First-principles data

According to DFT (PBEsol), the (10-11) surface of Sn4SbP2 (R-3m) (3.5 Å film) has an electronic DOS in a window of about ±0.2 eV centered on the Fermi energy of 0.480 states/eV per atom.
According to DFT (PBEsol), In3Se (R-3m) has an electronic DOS in a window of about ±0.2 eV centered on the Fermi energy of 0.379 states/eV per atom and an average band velocity magnitude at E_F of 9.314 10⁵ m/s.
At the BEEF-vdW level, SrCa2Mg2Ga2 (R-3m) shows an electronic DOS in a window of about ±0.2 eV centered on the Fermi energy of 0.474 states/eV per atom.
At the v2-sregTM level, the (010) face of BaPd2Al (#59) (10.4 Å thin film) shows an electronic DOS in a window of about ±0.2 eV centered on the Fermi energy of 0.527 states/eV per atom.
At the DFT (PBEsol) level, the (110) face of Y5PdAl4 (#123) (5.0 Å thin film) shows an electronic DOS in a window of about ±0.2 eV centered on the Fermi energy of 0.861 states/eV per atom.
At the DFT (PBEsol) level, the (11-20) face of EuPdP (#194) (8.2 Å thin film) shows an electronic DOS in a window of about ±0.2 eV centered on the Fermi energy of 1.881 states/eV per atom, a spin polarization ratio near the Fermi energy of 71.90 % and a largest local spin magnetic moment μ_spin of 6.660 μB.
At the HSE06 hybrid DFT level, the (100) surface of Co2N (Pnnm) (10.6 Å film) shows an electronic DOS in a window of about ±0.2 eV centered on the Fermi energy of 0.352 states/eV per atom.
According to DFT (PBEsol), a (11-20) film of HgSnBi2 (about 9 Å thick ({110} on the underlying cubic axes)) (remark: doubtful) has an electronic DOS in a window of about ±0.2 eV centered on the Fermi energy of 0.620 states/eV per atom.
At the HSE06 hybrid DFT level, a (110)-oriented film of TiNbMnRu (thickness ~9 Å, Ni replacing the outermost Mn atoms) shows an electronic DOS in a window of about ±0.2 eV centered on the Fermi energy of 0.372 states/eV per atom.
At the r2SCAN meta-GGA level, a (010)-oriented film of ScTiGe4 (approximately 9 Å thick, indexed in the ordered unit cell, with Y on the outermost Sc sites) shows an electronic DOS in a window of about ±0.2 eV centered on the Fermi energy of 0.513 states/eV per atom, a spin polarization ratio near the Fermi energy of -4.70 % and a largest local spin magnetic moment μ_spin of 0.546 μB.
At the r2SCAN meta-GGA level, the (100) face of Ti3GaAl2 (#12) (8.4 Å thin film) shows an electronic DOS in a window of about ±0.2 eV centered on the Fermi energy of 1.083 states/eV per atom.
At the DFT (PBEsol) level, the (100) face of Pd2Au3Sn2 (#12) (13.8 Å thin film) shows an electronic DOS in a window of about ±0.2 eV centered on the Fermi energy of 0.311 states/eV per atom.
According to r2SCAN meta-GGA, NbW5Mo4 (P4/mmm) (remark: doubtful) has an electronic DOS in a window of about ±0.2 eV centered on the Fermi energy of 0.542 states/eV per atom.
According to DFT (PBEsol), Sc4Pd2Al (#166) has an electronic DOS in a window of about ±0.2 eV centered on the Fermi energy of 0.850 states/eV per atom.
At the r2SCAN meta-GGA level, the (100) face of VCoGe (#62) (11.9 Å thin film) shows an electronic DOS in a window of about ±0.2 eV centered on the Fermi energy of 0.594 states/eV per atom.
At the r²SCAN+SOC level, NbPt8 (#139) shows an electronic DOS in a window of about ±0.2 eV centered on the Fermi energy of 0.847 states/eV per atom.
At the HSE06 hybrid DFT level, the (100) surface of ScCoBN (P4/nmm) (9.9 Å film) shows an electronic DOS in a window of about ±0.2 eV centered on the Fermi energy of 0.157 states/eV per atom.
According to HSE06 hybrid DFT, Ir8Ni (#139) has an electronic DOS in a window of about ±0.2 eV centered on the Fermi energy of 0.826 states/eV per atom.
According to AM05, Si4C (#166) has an electronic DOS in a window of about ±0.2 eV centered on the Fermi energy of 0.140 states/eV per atom.
According to HSE06 hybrid DFT, Mg4Pd2Ag3 (#164) has an electronic DOS in a window of about ±0.2 eV centered on the Fermi energy of 0.299 states/eV per atom.
According to HSE06 hybrid DFT, the (0001) face of NbIr3 (#194) (8.9 Å thin film) has an electronic DOS in a window of about ±0.2 eV centered on the Fermi energy of 0.483 states/eV per atom.
According to r2SCAN meta-GGA, the (11-20) face of Mg4IrRhGe2 (#187) (10.7 Å thin film) has an electronic DOS in a window of about ±0.2 eV centered on the Fermi energy of 0.424 states/eV per atom.
At the DFT (PBEsol) level, LaRhPF (#129) shows an electronic DOS in a window of about ±0.2 eV centered on the Fermi energy of 0.364 states/eV per atom.
At the r2SCAN meta-GGA level, the (010) face of NbRuP (#62) (5.6 Å thin film) shows an electronic DOS in a window of about ±0.2 eV centered on the Fermi energy of 0.558 states/eV per atom.